Simulation summary

Ba2CuO2F2 (I4/mmm, tetragonal) was studied in r²SCAN and HSE06, where its strongest IR peak position equals 529 cm-1, its absolute infrared intensity of the most intense band equals 948 km/mol, its total IR intensity equals 3011 km/mol and its highest polar longitudinal optical phonon frequency equals 600 cm-1.
Within r²SCAN, AgBiOSe (P4/nmm, tetragonal) is found to have a vibrational free energy F_vib at T = 50 K of 27 meV atom⁻¹, a vibrational free energy F_vib at T = 100 K of 21 meV atom⁻¹, a vibrational free energy F_vib at T = 200 K of -5 meV atom⁻¹, a vibrational free energy F_vib at T = 298 K of -42 meV atom⁻¹, a vibrational free energy F_vib at T = 600 K of -197 meV atom⁻¹ and a vibrational free energy F_vib at T = 1000 K of -461 meV atom⁻¹.